Simulation summary

r2SCAN meta-GGA predicts that Fe₆GdSn₆ [Cmcm] has a normalized volume derivative of the magnetic moment, (V/M)(dM/dV) of 0.50 and a bulk modulus B of 101 GPa.

r2SCAN meta-GGA gives C₉Fe₄Y₇ [C2/m] a normalized volume derivative of the magnetic moment, (V/M)(dM/dV) of 2.60 and a bulk modulus B of 115 GPa.

r2SCAN meta-GGA predicts that In₃MgY₅ [P6₃/mcm] has a normalized volume derivative of the magnetic moment, (V/M)(dM/dV) of -0.95 and a bulk modulus B of 56.4 GPa.

r2SCAN meta-GGA gives CoRh₂Sc₄Zn [R-3m] a normalized volume derivative of the magnetic moment, (V/M)(dM/dV) of 1.87 and a bulk modulus B of 116 GPa.

r2SCAN meta-GGA predicts that GaSe₈Ti₄ [F-43m] has a normalized volume derivative of the magnetic moment, (V/M)(dM/dV) of 0.82 and a bulk modulus B of 58.2 GPa.

r2SCAN meta-GGA gives GaRh₄Sc₂Sn [R-3m] a normalized volume derivative of the magnetic moment, (V/M)(dM/dV) of 9.64 and a bulk modulus B of 174 GPa.

r2SCAN+U predicts that spinel CoNi₂O₄ [Fd-3m] has a normalized volume derivative of the magnetic moment, (V/M)(dM/dV) of 0.23 and a bulk modulus B of 192 GPa.

r2SCAN meta-GGA predicts that IrTi₄Zr [C2/m] has a normalized volume derivative of the magnetic moment, (V/M)(dM/dV) of 3.18 and a bulk modulus B of 134 GPa.

r2SCAN meta-GGA predicts that AlNiSc₄ [F-43m] has a normalized volume derivative of the magnetic moment, (V/M)(dM/dV) of 1.71 and a bulk modulus B of 79.6 GPa.

r2SCAN meta-GGA predicts that Co₆Nb₃Ta₄ [R-3m] has a normalized volume derivative of the magnetic moment, (V/M)(dM/dV) of 15.7 and a bulk modulus B of 159 GPa.

r2SCAN meta-GGA gives Pd₂Ti₃V₃ [Pmm2] a normalized volume derivative of the magnetic moment, (V/M)(dM/dV) of 5.72 and a bulk modulus B of 152 GPa.

r2SCAN meta-GGA gives NiSbF [Pmn21] a normalized volume derivative of the magnetic moment, (V/M)(dM/dV) of 1.14 and a bulk modulus B of 58.1 GPa.

r2SCAN meta-GGA predicts that AlCo₆Sc₁₂ [Im-3] has a normalized volume derivative of the magnetic moment, (V/M)(dM/dV) of 4.23 and a bulk modulus B of 74.2 GPa.

r2SCAN meta-GGA predicts that CrPt₂Si₃ [Pmc2₁] has a normalized volume derivative of the magnetic moment, (V/M)(dM/dV) of 4.19 and a bulk modulus B of 190 GPa.

r2SCAN meta-GGA predicts that CuPdV₃ [I4mm] has a normalized volume derivative of the magnetic moment, (V/M)(dM/dV) of 4.18 and a bulk modulus B of 159 GPa.

r2SCAN meta-GGA gives Fe₂HfSi₂ [Pbcm] a normalized volume derivative of the magnetic moment, (V/M)(dM/dV) of 2.64 and a bulk modulus B of 171 GPa.

r2SCAN meta-GGA gives Ba₂LaO₆Pt [Fm-3m] a normalized volume derivative of the magnetic moment, (V/M)(dM/dV) of 0.14 and a bulk modulus B of 135 GPa.

r2SCAN meta-GGA predicts that Cu₃LaO₇Sr₂ [Pmmm] has a normalized volume derivative of the magnetic moment, (V/M)(dM/dV) of 1.34 and a bulk modulus B of 132 GPa.

r2SCAN meta-GGA gives Y2RhGeSi [C2/m] a normalized volume derivative of the magnetic moment, (V/M)(dM/dV) of -1.05 and a bulk modulus B of 104 GPa.

r2SCAN meta-GGA gives Al₂V₃W₃ [R32] a normalized volume derivative of the magnetic moment, (V/M)(dM/dV) of 4.45 and a bulk modulus B of 216 GPa.

r2SCAN meta-GGA gives TBCCO-2212 [I4/mmm] a normalized volume derivative of the magnetic moment, (V/M)(dM/dV) of 1.97 and a bulk modulus B of 91.4 GPa. Measurements on it find a bulk modulus of 120 GPa (adiabatic).

r2SCAN meta-GGA gives AsO₆Rh₂ [Pnnm] a normalized volume derivative of the magnetic moment, (V/M)(dM/dV) of 0.08 and a bulk modulus B of 163 GPa.

r2SCAN meta-GGA gives Co₂FeGe₂ [Pmma] a normalized volume derivative of the magnetic moment, (V/M)(dM/dV) of 2.11 and a bulk modulus B of 164 GPa.

r2SCAN meta-GGA predicts that Hf4CoZn3 [P4/mmm] has a normalized volume derivative of the magnetic moment, (V/M)(dM/dV) of 1.32 and a bulk modulus B of 129 GPa.

r2SCAN meta-GGA predicts that Au₃MnZn₄ [I4/mmm] has a normalized volume derivative of the magnetic moment, (V/M)(dM/dV) of 0.35 and a bulk modulus B of 119 GPa.

r2SCAN meta-GGA predicts that CrIr₃ [Pm-3m] has a normalized volume derivative of the magnetic moment, (V/M)(dM/dV) of 2.19 and a bulk modulus B of 314 GPa.

r2SCAN meta-GGA gives In₂NiSc₆ [P-62m] a normalized volume derivative of the magnetic moment, (V/M)(dM/dV) of -0.15 and a bulk modulus B of 72.4 GPa.

r2SCAN+rVV10 gives Ba₄S₃ [R-3m] a normalized volume derivative of the magnetic moment, (V/M)(dM/dV) of -0.01 and a bulk modulus B of 30.4 GPa.

r2SCAN meta-GGA predicts that Co₂InSm₆ [Immm] (remark: 4f moments left out) has a normalized volume derivative of the magnetic moment, (V/M)(dM/dV) of 4.24 and a bulk modulus B of 47.6 GPa.

r2SCAN meta-GGA gives Al₂CCo₂La₂ [C2/m] a normalized volume derivative of the magnetic moment, (V/M)(dM/dV) of 3.26 and a bulk modulus B of 63.6 GPa.

r2SCAN meta-GGA predicts that FeMoTa₄ [P4/mmm] has a normalized volume derivative of the magnetic moment, (V/M)(dM/dV) of 2.39 and a bulk modulus B of 217 GPa.

r2SCAN meta-GGA gives Zr2V3Mo [R-3m] a normalized volume derivative of the magnetic moment, (V/M)(dM/dV) of 8.87 and a bulk modulus B of 140 GPa.